Computed values

Formula & System & Theory & Remark & Result \\
\hline
R3m InGaZnO$_{4}$ with 25% of the Zn atoms replaced by Ti (3.1×10²¹ cm⁻³) & gallium and zinc occupying different crystal layers, neutral dopant superlattice, r2SCAN cell parameters of the undoped host, site symmetry m (C$_{s}$), SOC excluded & HSE06 on r2SCAN geometries & not checked against measurements; another form is close in energy, and other methods may prefer it; the valence band edge is ill-defined & shift on doping of the fourth-lowest level into which the valence band edge splits (majority spin) -0.339 eV; spectral weight of the fourth-lowest level into which the valence band edge splits (majority spin) 25 %; shift on doping of the fifth-lowest level into which the valence band edge splits (majority spin) 6.610 eV; spectral weight of the fifth-lowest level into which the valence band edge splits (majority spin) 14 % \\
2H-MoTe$_{2}$ (space group P63/mmc) with Zr replacing 4.17% of the Mo atoms (5.4×10²⁰ cm⁻³) & no SOC, bulk layered, periodic neutral dopants at the undoped r2SCAN+rVV10 lattice constants, mm2 site & LAK on r2SCAN+rVV10 geometries & not checked against measurements; another form is close in energy, and other methods may prefer it; the valence band edge is ill-defined & shift on doping of the fourth-lowest level into which the valence band edge splits (minority spin) 0.312 eV; spectral weight of the fourth-lowest level into which the valence band edge splits (minority spin) 41 % \\